Computed values

We ran harmonic transition-state theory on rev-vdW-DF2 on the reaction MoI4* → MoI3* + I* on Mo(110) precovered with 10.7 Si per nm² (1.12 nm² cell) (remark: this method missed its lab check on clean surfaces' barriers; an adsorbed state may be short-lived; may be too fast, as any rise to the separated fragments isn't counted) and found that its log10 of the forward rate constant in s⁻¹ (200 °C) is 11.9, its log10 of the forward rate constant in s⁻¹ (300 °C) is 11.9 and its log10 of the forward rate constant in s⁻¹ (400 °C) is 12.0.

When atomic H adsorbed on Al-terminated Al3Ti(110) precovered with 11.4 C per nm² (1.4 nm² cell) is calculated with RPBE//rev-vdW-DF2 (remark: the same calculation in rev-vdW-DF2 missed its lab check on clean surfaces; the surface itself rearranges; may include a further rebuilding of the surface), the formation energy (against H2(g)) is -0.51 eV and the change in adsorption energy from the clean surface (positive if weaker) is -0.52 eV.